{"formula": "OsTcSc2", "sg": "Fm-3m", "xc": "DFT (r2SCAN)", "density [g/cm³]": 9.43, "energy above competing phases [meV/atom]": 216, "cohesive energy [eV/atom]": 5.80, "states at Fermi level [per eV per atom]": 1.08}
{"formula": "ordered Hf0.5Zr0.5Cl", "sg": "R3m", "xc": "r2SCAN+rVV10", "plasmonic quality −ε1/ε2 at 633 nm": 0.00, "reflectance at 633 nm [%]": 31}
{"formula": "PbSi5O12", "sg": "C2/m", "xc": "r2SCAN, averaged at 300 K", "mean hole mass [mₑ]": 1.48}
{"formula": "CdBi4Se7", "sg": "P-3m1", "xc": "vdW-DF3-opt2", "density [g/cm³]": 7.49, "energy above competing phases [meV/atom]": 4}
{"formula": "InYTe3", "sg": "R3m", "case": "temperature: 300", "xc": "Boltzmann equation in PET-MAD, on a structure that the potential relaxed and DFT didn't", "mean lattice thermal conductivity at 300 K by the Boltzmann equation in a learned potential [W/(m K)]": 4.09, "lattice thermal conductivity in its best direction at 300 K by the Boltzmann equation in a learned potential [W/(m K)]": 5.65, "lattice thermal conductivity in its worst direction at 300 K by the Boltzmann equation in a learned potential [W/(m K)]": 0.97, "ratio of the best direction's lattice thermal conductivity to the worst's at 300 K by the Boltzmann equation in a learned potential": 5.82, "mean lattice thermal conductivity with one isotope of each element at 300 K by the Boltzmann equation in a learned potential [W/(m K)]": 4.14, "mean width of the phonons, as a share of their frequency, at 300 K by the Boltzmann equation in a learned potential [%]": 1.2}
{"formula": "NbRbS3", "sg": "Cmc2_1", "xc": "DFT (r2SCAN)", "electronic permittivity by r2SCAN": 5.89}
{"formula": "La2C2I", "sg": "Pnma", "xc": "DFT (r2SCAN)", "root-mean-square Fermi velocity [10⁵ m/s]": 4.30, "ratio of the middle to the lowest plasma frequency": 3.0}
{"formula": "Heusler InCu2Sc", "xc": "DFT (r2SCAN)", "net magnetic moment [μB per atom]": 0.00}
{"formula": "CaO2", "sg": "C2/c", "xc": "DFT (r2SCAN)", "static dielectric constant": 8.3}
{"formula": "Hg2SrBa2", "sg": "I4/mmm", "xc": "r2SCAN+rVV10", "width of the hyperbolic range of photon energy [eV]": 0.00, "chroma C*": 2, "lightness L*": 81, "redness a*": -2, "yellowness b*": 0.00, "least plasma energy over polarisations [eV]": 1.94}
{"formula": "BiLi3S3", "sg": "Pmn2_1", "xc": "hybrid DFT (HSE06)", "calculated least direct gap [eV]": 1.35}
{"formula": "Ga2SrS4", "sg": "I-4", "xc": "DFT (r2SCAN)", "density [g/cm³]": 3.45, "cohesive energy [eV/atom]": 4.08}